- gaseous NbCl5(C2H4), name: pentachloro(ethylene)niobium: ωB97X-D3(BJ) shortest Nb-Cl distance (center to ligand) 2.230 Å, longest Nb-Cl distance (center to ligand) 2.312 Å, Nb-C distance (center to ligand) 2.938 Å, smallest C2H4-Nb-Cl angle 78 degrees, largest C2H4-Nb-Cl angle 180 degrees, smallest Cl-Nb-Cl angle 89 degrees
- gaseous NbCl5(py), name: pentachloro(pyridine)niobium: ωB97X-D3(BJ) shortest Nb-Cl distance (center to ligand) 2.253 Å, longest Nb-Cl distance (center to ligand) 2.317 Å, Nb-N distance 2.367 Å, smallest Cl-Nb-Cl angle 89 degrees, largest Cl-Nb-Cl angle 166 degrees, smallest Cl-Nb-N angle 83 degrees
- gaseous NbCl5(NMe3)⁻, doublet, anion of: pentachloro(trimethylamine)niobium: ωB97X-D3(BJ) shortest Nb-Cl distance (center to ligand) 2.343 Å, longest Nb-Cl distance (center to ligand) 2.425 Å, Nb-N distance 2.493 Å, smallest Cl-Nb-Cl angle 88 degrees, largest Cl-Nb-Cl angle 176 degrees, smallest Cl-Nb-N angle 83 degrees